First-principles data

Q: What does GW (G0W0 from r2SCAN) give for Pb5 S3 Te3 Zn1 (P3m1)?
A: The calculated direct band gap is 1.319 eV and the median photon energy hν for optical transitions is 3.068 eV.

Task: estimate the GW (G0W0 from PBE) result for In2 O5 Zn2 (P-3m1) (on the lattice of Sc2Zn2O5).
Answer: calculated direct band gap 2.246 eV